Computed values

[PBEsol on rescaled r2SCAN geometries] cubic Mo₃Al (Pm-3n, no. 223), interstitial F, F at its most stable position, relative to F₂ gas (remark: not checked against measurements): solution energy without ZPE correction = 1.33 eV, E_sol incl. r2SCAN ZPE = 1.38 eV
[DD-PBE0 on r2SCAN geometries] an extra Al atom in amorphous SnO2, charge +3, Fermi level at mid-gap, mean over cells' lowest sites (remark: not checked against measurements; a learned potential made the glass): formation energy with μ_Al set to the energy of an isolated Al atom = -12.22 eV
[rev-vdW-DF2 on r2SCAN+rVV10 geometries] P-doped silica glass (PSG, atomic P/Si = 1/8, Si₃₂P₄O₇₄ supercell), one CH4 molecule, min.-energy site, 1 cell, d(center–nearest atom) = 2.99 Å in pristine glass, min. contact d(H···O) = 2.53 Å (remark: not checked against measurements; the glass is a bond-switching model): incorporation energy relative to the isolated gas species (negative if bound) = -0.26 eV
[PBEsol on r2SCAN geometries] tetragonal TiAl₃ (I4/mmm, no. 139), Ag incorporated on the Ti sublattice, element-rich limits at μi = μi(pure element) or where a vacancy formation energy reaches zero, other compounds neglected (remark: not checked against measurements): defect formation energy of dissolved Ag, Ti-rich chemical potentials, bulk Ag reference = 1.96 eV, defect formation energy of dissolved Ag, Al-rich chemical potentials, bulk Ag reference = 0.34 eV